Simulation summary

monoclinic zinc diphosphide, point defect Cr$_{\mathrm{P}}$
functional: the study of a defect (r2SCAN, against HSE06's band edges)
formation energy of the defect with the Fermi level at mid-gap, under growth conditions that favour it: 2.94 eV

Hf$_5$RhSb$_2$ (space group I4/mcm)
functional: r²SCAN
remark: the magnetic order is undecided
net magnetization: 0.07 Bohr magnetons per atom